Calculated properties

crystal & system & method & remark & segregation energy from a substitutional site in bulk Mo (negative if bound) (most stable site) [eV] \\
\hline
W at the Σ9 (114)[1-10] symmetric tilt grain boundary in bcc Mo & one solute atom per 0.84 nm² & DFT (PBEsol) & the same calculation in r2SCAN missed its lab check & 0.01 \\